DFT results

## diamond cubic Si in #227, indium–gallium complex (In_Si–Ga_Si), charge -1, spin 1/2, about C3v symmetry, nucleus: Si with 4 Si at 2.35 to 2.36 Å, 5.78 Å from the atom with the most spin, mean of 3 alike
PBEsol on HSE06 geometries results
remark: the isotropic part lacks core polarization
isotropic hyperfine constant a(²⁹Si): -13.3 MHz
²⁹Si anisotropic hyperfine parameter b (with A∥ = a + 2b): -1.93 MHz